At the PBEsol ΔSCF on r2SCAN+rVV10 geometries level, a C atom (bonded to 2 H, N and C; one of 4 alike) of intact adsorbed Zr(NEtMe)4 on dehydrated amorphous SiO$_{2}$ surface exposing strained silicon atoms and bearing 1.4 free OH groups per square nanometer (areal coverage of 0.69 per square nanometer) (remark: not checked against measurements; one small patch, and a learned potential made the glass; the surface is metastable, as it has a lower form; at best metastable, as a reacted form is lower) shows a core-level C 1s binding-energy shift (relative to C bonded to 2 H, N and C in gaseous Zr(NEtMe)4) of 0.39 eV.

According to PBEsol ΔSCF on r2SCAN geometries, the C$_\text{Al}$-Cl$_\text{O}$ associate in alpha-aluminum(III) oxide [R$\bar{3}$c] (charge 0, atom: C with 2 O at 1.39 to 1.41 Å, 1 Cl at 2.01 Å and 1 Al at 2.17 Å, part of the defect) (remark: such values missed their lab check; less sure, as charge may have moved towards the hole) has a core-level C 1s binding-energy shift (relative to C on Al's site at charge +1) of -3.71 eV.

According to PBEsol ΔSCF on r2SCAN+rVV10 geometries, a C atom (bonded to 2 O, and to O of the surface) of intact adsorbed CO2 on aminated m-HfO$_{2}$(001) surface with bridging NH$_{2}$ and bridging OH coverages of 3.8 and 3.8 nm⁻², respectively (areal coverage of 0.95 per square nanometer) (remark: not checked against measurements; the surface is metastable, as it has a lower form; at best metastable, as a reacted form is lower; less sure, as electrons probably drifted into a level that the hole pulls down) has a core-level C 1s binding-energy shift (relative to C bonded to 2 O in gaseous CO2) of -3.99 eV.